Simulation summary

HfNiAl4 in No. 63 was studied in r²SCAN, where its ħω_p equals 3.33 eV, its square root of the mean-square Fermi velocity equals 4.76 ×10⁵ m/s, its λ × ρ_0 equals 23.2 ×10⁻¹⁶ Ω m², its ω_p,min equals 3.23 eV, its largest intraband plasma frequency equals 3.40 eV and its product of bulk resistivity and mean free path (ρ_0λ) along the optimal axis equals 21.9 ×10⁻¹⁶ Ω m².